At the r2SCAN+rVV10 level, (001)-oriented polar orthorhombic ZrO2 (space group Pca2_1) between short-circuited (0001)-oriented ruthenium electrodes (8 cation planes thick, hcp Ru strained to fit the film, abrupt single-domain model, polarization counted from cubic fluorite, polarized from bottom to top, with one O moved from the film's outermost layer into the electrode at the bottom interface, one per 80 Å², neutral cell) (remark: this method missed its lab check; the electrode is strained by up to 5.5%) shows a reaction energy for oxygen transfer from the film into the electrode of 3.80 eV.
At the r2SCAN+rVV10 level, a RuAl(110)/FE-HfO2(001) (Pca2_1)/RuAl(110) junction at zero bias (short circuit) (8 cation planes thick, CsCl-type RuAl strained to fit the film, abrupt single-domain model, polarization counted from cubic fluorite, polarized from bottom to top, with one O moved from the film's outermost layer into the electrode at the bottom interface, one per 79 Å², neutral cell) (remark: this method missed its lab check) shows a reaction energy for oxygen transfer from the film into the electrode of 2.23 eV.
According to PBEsol on r2SCAN+rVV10 geometries, (001)-oriented polar orthorhombic HfO2 (space group Pca2_1) between short-circuited (110)-oriented rhodium electrodes (8 cation planes thick, fcc Rh strained to fit the film, abrupt single-domain model, polarization counted from cubic fluorite, polarized from bottom to top, with one O moved from the film's outermost layer into the electrode at the bottom interface, one per 79 Å², neutral cell) (remark: the same calculation in r2SCAN+rVV10 missed its lab check) has a reaction energy for oxygen transfer from the film into the electrode of 2.88 eV.
At the RPBE on r2SCAN+rVV10 geometries level, a RhAl(110)/FE-ZrO2(001) (Pca2_1)/RhAl(110) junction at zero bias (short circuit) (8 cation planes thick, CsCl-type RhAl strained to fit the film, abrupt single-domain model, polarization counted from cubic fluorite, polarized from bottom to top, with one O moved from the film's outermost layer into the electrode at the bottom interface, one per 80 Å², neutral cell) (remark: the same calculation in r2SCAN+rVV10 missed its lab check; the moved atom left the layer that it was put in) shows a reaction energy for oxygen transfer from the film into the electrode of 1.85 eV.
At the r2SCAN+rVV10 level, (001)-oriented polar orthorhombic Hf0.5Zr0.5O2 (space group Pca2_1) between short-circuited (111)-oriented silver electrodes (8 cation planes thick, ordered alloy, fcc Ag strained to fit the film, abrupt single-domain model, polarization counted from cubic fluorite, polarized from bottom to top, with one O moved from the film's outermost layer into the electrode at the bottom interface, one per 79 Å², neutral cell) (remark: this method missed its lab check) shows a reaction energy for oxygen transfer from the film into the electrode of 3.25 eV.